Computed values

Within DFT-r2SCAN, an O atom (bonded to 4 Ga; to 3 Ga without the defect; 2.31 Å from the defect) at interstitial H (charge -1; as H on metal; nearest metals Ga at 1.5 Å, Ga at 1.9 Å, Ga at 2.8 Å, In at 3.0 Å and Ga at 3.1 Å) in amorphous InGaO_x (In/Ga = 1/2) (remark: not checked against measurements; a learned potential made the glass; usually not the lowest form at this charge; without the cell's charged background, about 0.2 eV higher per unit of positive charge; with the core hole its sign may differ) is found to have an initial-state O 1s binding-energy shift (relative to its element's mean in the defect-free film) of 0.27 eV and an initial-state O 1s binding-energy shift (relative to the same atom without the defect) of 0.12 eV.
Within rev-vdW-DF2, the reaction N$_{2}$H$_{4}$* + O* → NH$_{2}$NH* + OH* on Ru(10-15) precovered with 8.9 O per nm² (periodic surface cell of 1.35 square nanometres) (remark: this method missed its lab check on clean surfaces' barriers; the layer rearranges into a higher form than its reference, and a lower one may exist; the search may have missed a lower arrangement of the layer) is found to have an activation barrier from the separately adsorbed reactants of 0.46 eV, a reverse activation barrier from the separately adsorbed products of 0.49 eV and an energy of the transition state less that on the clean surface, both relative to the gas of 0.91 eV.
Within PW6B95-D3(BJ)//ωB97X-D3(BJ), the gas-phase abstraction Sb(N(CH3)2)3 + OH → Sb(CH3NCH2)(N(CH3)2)2 + H2O is found to have a reaction enthalpy at 298 K of -117.8 kJ/mol.
Within DFT (LDA), polar orthorhombic (Pca21) Hf0.5Zr0.5O2 with uncompensated vacancies on 1.56% of the O sites ((001) film at +2% biaxial strain, one quasi-random Hf16Zr16O63 cell, uniform polarization reversal with oxygen crossing the cation planes, through Pbcm) (remark: the same calculation in r2SCAN+rVV10 missed its lab check; real films switch at far lower fields) is found to have an intrinsic coercive field from the path's steepest slope (forward) of 13.7 MV/cm and an intrinsic coercive field from the path's steepest slope (backward) of 13.7 MV/cm.
antipolar orthorhombic (Pbca) Hf0.5Zr0.5O2 with Se on 1.56% of the anion sites (stress-free, one quasi-random Hf16Zr16O63Se cell) was studied in HSE06 on r2SCAN+rVV10 geometries (remark: not checked against measurements), where its theoretical band gap (counting any defect levels) equals 4.20 eV.
Within PBEsol ΔSCF on r2SCAN+rVV10 geometries, a C atom (in C12H33HfN4; bonded to 2 H, N and C; one of 4 alike) of reacted Hf(NEtMe)4 (turned into C12H33HfN4 (with H from the slab, on O)) on (0001) face of beta-Si$_{3}$N$_{4}$ bearing 6.0 OH and 6.0 NH species per square nanometre (at a coverage of 0.67/nm²) (remark: its lab check passed, but had no case like this; the surface is metastable, as it has a lower form; other products may be lower) is found to have a core-level C 1s binding energy (from the vacuum level of the adsorbate-free surface, calibrated to one measured line) of 291.00 eV.
H_i at the 90° Shockley partial in Si (Fd-3m) (Burgers vector 1/6⟨112⟩, line along ⟨110⟩, glide plane (111), core structure: glide set, with the single-period reconstruction, one defect per 15.4 Å of line) was studied in DFT-r2SCAN (remark: not checked against measurements), where its transition level above the bulk valence band (+1/0, at the core) equals 0.16 eV, its transition level above the bulk valence band (0/-1, at the core) equals 0.47 eV and its transition level above the bulk valence band (+1/-1, in the bulk) equals 0.56 eV.
Within DFT-r2SCAN, Pt diffusing interstitially in sinoite (Si$_{2}$N$_{2}$O) (path: the lowest for long-range travel along one line, charge 0) (remark: a rival form or path lies close; not checked against measurements) is found to have a lowest principal value of the saddle's elastic dipole less the ground state's orientation average (positive if it expands the crystal) of -0.7 eV, a middle principal value of the saddle's elastic dipole less the ground state's orientation average (positive if it expands the crystal) of 0.9 eV and a highest principal value of the saddle's elastic dipole less the ground state's orientation average (positive if it expands the crystal) of 4.0 eV.
Ba on Hf's site next to C on O's site in monoclinic HfO2 (P21/c) (charge +1, spin 1/2, on the O site with 3 Hf at a mean 2.08 Å, about C1 symmetry, nucleus: C with 2 O at 1.40 to 1.42 Å and 2 Hf at 2.37 to 2.46 Å, part of the defect and with the most spin) was studied in r2SCAN on HSE06 geometries (remark: this charge is never the stable one), where its net spin on the atom (in its Voronoi cell) equals 0.623 electrons.
Within r2SCAN+rVV10, a freestanding (001)-oriented rutile SnO$_{2}$ (P42/mnm) film 10 cation layers thick (with 1 adsorbed HF per face in a 23 Å² surface unit cell) (remark: not checked against measurements; sensitive to the arrangement of H) is found to have an effective coordination number in cation layer 1 (counted from the face with the higher vacuum level) of 4.8, an effective coordination number in cation layer 2 (counted from the face with the higher vacuum level) of 5.9, an effective coordination number in cation layer 3 (counted from the face with the higher vacuum level) of 6.0, an effective coordination number in cation layer 4 (counted from the face with the higher vacuum level) of 6.0, an effective coordination number in cation layer 5 (counted from the face with the higher vacuum level) of 6.0 and an effective coordination number in cation layer 6 (counted from the face with the higher vacuum level) of 6.0.
fluorine in-diffusion at the Si/Ti-terminated C54-TiSi$_{2}$(131) surface (axes a < b < c, 1.4 F atoms/nm², from its most stable site up to 2.15 Å deep to that 2.15 to 4.3 Å deep) was studied in rev-vdW-DF2 (remark: not checked against measurements; a host atom moved far off its site; metastable, as a structure with a displaced host atom lies lower; the saddle leads to a state with a displaced host atom), where its rate prefactor (300 °C) equals 4.7e+12 s⁻¹.
The reaction Al-N + HCl → Al-Cl + H-N of one molecule with one Al-N bond in Al$_{3}$O$_{3}$N glass (at a representative 1.97 Å Al–N bond, with the attacked Al coordinated by 3 O and 2 N, and the leaving N by 4 Al at 88°, 98° and 124° to that bond) was studied in PBE0-D3(BJ) on r2SCAN+rVV10 geometries (remark: a learned potential made the glass; the molecule falls apart with no barrier), where its theoretical gap of the cell at Γ (in the product) equals 4.46 eV.
An O atom (bonded to 3 In and 1 Zn at 2.09 to 2.32 Å) in amorphous In-Ga-Zn oxide (In:Ga:Zn = 2:1:3) (defect-free, quenched sample 6) was studied in r2SCAN with semicore states (remark: such values missed their lab check; a learned potential made the glass), where its quadrupole coupling C_Q of ¹⁷O equals -2.69 MHz.
Within DFT-r2SCAN, an O atom (bonded to 3 In; 2.98 Å from the defect) at interstitial H (charge -1; as H on metal; nearest metals In at 1.9 Å, In at 2.0 Å, In at 2.9 Å, Zn at 3.1 Å and Zn at 3.4 Å) in amorphous InZnO_x (In/Zn = 5/1) (remark: not checked against measurements; a learned potential made the glass; usually not the lowest form at this charge; without the cell's charged background, about 0.2 eV higher per unit of positive charge; with the core hole its sign may differ) is found to have an initial-state O 1s binding-energy shift (relative to its element's mean in the defect-free film) of 0.33 eV and an initial-state O 1s binding-energy shift (relative to the same atom without the defect) of 0.05 eV.
the reactant complex of the gas-phase oxidative addition Ru(Me-amd)2(CO) + SiH2Cl2 → RuH(Me-amd)2(SiHCl2)(CO) (singlet; Me-amd: N,N'-dimethylacetamidinate) was studied in PBE0-D3(BJ)//ωB97X-D3(BJ) (remark: not checked against measurements), where its enthalpy at 298 K relative to the separated reactants equals -81.0 kJ/mol.
Within r2SCAN+rVV10 with spin–orbit coupling, Si replacing one Sn atom in isolated 1L puckered SnSe (remark: an unsure charge correction; such values missed their lab check) is found to have a transition level above valence band (+2/0) of 0.10 eV, a transition level below conduction band (+2/0) of 1.20 eV and a transition level relative to the vacuum level (+2/0) of -4.54 eV.
Al_Si near the SiO$_{2}$/Al$_{0.25}$Ga$_{0.75}$N polar-face interfaces (interface 2 between Al$_{0.25}$Ga$_{0.75}$N (N face, (000-1)) and amorphous SiO$_{2}$, 1.9 Å into the SiO$_{2}$, mixed site with 1 N and 3 O neighbours) was studied in DFT-HSE06 (remark: one site in one model), where its net spin moment (charge state 0) equals 1 μB, its length of the Al atom's shortest bond, to O (charge state 0) equals 1.688 Å, its intrinsic atomic orbital (IAO) charge of the Al atom (charge state 0) equals 1.35 e and its largest Hirshfeld spin of one atom, on N (charge state 0) equals 0.70 μB.
An O atom (bonded to 1 H at 1.00 Å and 2 Ga at 1.80 to 2.00 Å; bonded to the added H; 2.4 Å into the amorphous InGaZnO4 from the interface) at an O vacancy with added 2 H (charge +4; 1.9 Å into the amorphous InGaZnO4 from the interface) in a stack of amorphous Al2O3 on amorphous InGaZnO4 was studied in PBEsol ΔSCF on HSE06 geometries (remark: atoms' shifts narrowly missed their lab check; one small model of the interface; includes a wider rearrangement of the stack; atoms move off their sites; the passivant doesn't stay bonded at the defect), where its core-level O 1s binding-energy shift (relative to the mean line inside the amorphous InGaZnO4 without the defect) equals 2.42 eV, its initial-state part of the O 1s shift (relative to the mean line inside the amorphous InGaZnO4 without the defect) equals 1.45 eV and its final-state (screening) part of the O 1s shift (relative to the mean line inside the amorphous InGaZnO4 without the defect) equals 0.97 eV.
an As-vacancy defect near the interface of pseudomorphically strained In$_{0.5}$Ga$_{0.5}$As on InP(001) (depth in In$_{0.5}$Ga$_{0.5}$As = 0.8 Å relative to interface 1, first-shell neighbours 1×Ga, 3×In) was studied in DFT-HSE06 (remark: one site in one model; one charge is only metastable; this method missed its lab check), where its vertical level above valence band of In0.5Ga0.5As (charge +3 to +2) equals 0.47 eV, its relaxation energy after the vertical transition (charge +3 to +2) equals 0.50 eV and its mass-weighted displacement ΔQ between the charge states (+3/+2) equals 8.4 amu^½ Å.
the monoclinic β polymorph of Ga$_{2}$O$_{3}$ (C2/m) with Ga-site Bi doping (site fraction 8.33%, dopant density 3.2×10²¹/cm³) (periodic neutral impurity centers, 6 O in the first coordination shell, pristine r2SCAN lattice vectors, non-SOC calculation) was studied in DFT-r2SCAN (remark: not checked against measurements), where its theoretical mean energy of the impurity band in the gap (above the valence band edge) equals 1.33 eV, its theoretical bottom of the impurity band in the gap (above the valence band edge) equals 0.87 eV, its theoretical top of the impurity band in the gap (above the valence band edge) equals 1.48 eV, its filling of the impurity band in the gap equals 100 %, its share on Bi of the impurity band in the gap equals 27 % and its share on Bi's neighbors of the impurity band in the gap equals 60 %.
Within r2SCAN+rVV10 with HSE06 band edges, interstitial Mo in galena (PbS) (Fm-3m) (remark: a lower state may be missing; a further charge may be stable; this method missed its lab check) is found to have a highest stable charge of 4 e and a lowest stable charge of 0.00 e.
Within RPBE//r2SCAN+rVV10, O-adsorbed Ta(110) (θ = 9.8 O/nm², initially adsorbate-free surface) (in-plane supercell area: 0.92 nm2) (remark: r2SCAN+rVV10 missed its lab check on level shifts) is found to have a work function of 4.47 eV and a change in work function from the unmodified surface of -0.17 eV.
Within DFT-r2SCAN, interstitial Li at the threading screw (c-type) dislocation in Al1 N1 (P6$_{3}$mc) (b = [0001], u = [0001], lowest-energy core of those found, linear defect density 1/(10.0 Å)) is found to have a distance from Li to its nearest atom (at the core, charge +1) of 1.88 Å, a Löwdin charge of Li (at the core, charge +1) of 0.80 e, a distance of its best site from the core's centre (charge +1) of 3.3 Å and an excess Voronoi volume of its best site in the clean core (charge +1) of 5.6 %.
Within G0W0@ωB97X-D3(BJ)//ωB97X-D3(BJ), gaseous In(acac) (name: (acetylacetonato)indium) (remark: not checked against measurements) is found to have a binding energy of occupied level 20 (counted from the highest, with levels of like energy grouped) of 31.2 eV.
Within DFT-r2SCAN, F trapped at a vacancy of Hf in HfC (Fm-3m) (F next to 5 Hf and 1 C, host C displaced off the lattice sites) is found to have a Bader charge of F of -0.86 e and a Bader volume of F of 11.0 Å³.
Within HSE06 on r2SCAN geometries, Mo-doped rutile GeO$_{2}$ (P42/mnm) with 4.17% of the Ge sites substituted (1.5×10²¹ cm⁻³) (neutral dopants arranged periodically, fixed undoped r2SCAN cell, without spin-orbit interaction) (remark: not checked against measurements) is found to have a theoretical mean energy of the second-lowest majority-spin impurity band in the gap (above the valence band edge) of 1.96 eV, a theoretical bottom of the second-lowest majority-spin impurity band in the gap (above the valence band edge) of 1.93 eV, a theoretical top of the second-lowest majority-spin impurity band in the gap (above the valence band edge) of 1.98 eV, a filling of the second-lowest majority-spin impurity band in the gap of 100 %, a share on Mo of the second-lowest majority-spin impurity band in the gap of 68 % and a share on Mo's neighbors of the second-lowest majority-spin impurity band in the gap of 23 %.
an uncharged 180° domain wall in an NbOI2-type monolayer of NbOCl2 (at +4% strain along the metal-oxygen chain axis with the other axis held, started within a pair of chains, two walls per 4 cells) was studied in DFT (LDA) (remark: not checked against measurements; the wall may be at a saddle, and functionals differ widely), where its wall energy (negative if stripes are preferred) equals 1.58 meV/Å, its wall width (from the steepest gradient between rows) equals 2.9 Å and its peak polar displacement between the walls as a share of the uniform layer's equals 1.
Within HISS, an O vacancy in amorphous In-Ga-Sn-Zn oxide (In:Ga:Sn:Zn = 2:1:1:2) (site-averaged value) (remark: a learned potential made the glass; leaves out levels buried in the valence band, so may be too shallow; some of its traps are shallow in r2SCAN, and may ionise in a larger cell) is found to have a filled Kohn-Sham defect level relative to the conduction band minimum (charge 0) of -1.67 eV.
An ordered monolayer of the carboxylic acid C13H26O2 (R-COOH → RCOO* + ½ H2, R = dodecyl) on bare Re(0001) (4.36 molecules per nm², 2 per cell) was studied in r2SCAN+rVV10 on rev-vdW-DF2 geometries (remark: this kind of calculation missed its lab check; such changes were mostly too negative), where its change in work function on coating equals -1.83 eV.
the gas-phase oxidative addition IrH(PF3)3 + SiH2Cl2 → IrH(SiH2Cl)Cl(PF3)3 was studied in ωB97X-D3(BJ), where its activation entropy at 298 K and 1 bar (from separated reactants, singlet path) equals -199.7 J/(mol K) and its zero-point contribution to the activation enthalpy (from separated reactants, singlet path) equals 5.2 kJ/mol.
Within harmonic transition-state theory on optB88-vdW//rev-vdW-DF2, CCHCCC(ads) → CCHCC(ads) + C(ads) on mixed-terminated (Al/Ru) RuAl(110) (remark: the same calculation in rev-vdW-DF2 missed its lab check on barriers) is found to have a log10 of the forward rate constant in s⁻¹ (200 °C) of 1.8, a log10 of the forward rate constant in s⁻¹ (300 °C) of 3.7, a log10 of the forward rate constant in s⁻¹ (400 °C) of 5.1 and a log10 of the backward rate constant in s⁻¹ (300 °C, per site at unit coverages) of -0.4.
the elementary step SiH$_{4}$* → SiH$_{3}$* + H* on I-covered Mo(110) with 6.2 preadsorbed I atoms per nm² (periodic surface cell of 1.12 square nanometres) was studied in harmonic transition-state theory on r2SCAN+rVV10//rev-vdW-DF2 (remark: the same calculation in rev-vdW-DF2 missed its lab check on clean surfaces' barriers; an adsorbed state may be short-lived; the saddle is mainly another motion than the bond's breaking), where its log10 of the backward rate constant in s⁻¹ (300 °C, per site at unit coverages) equals 0.9.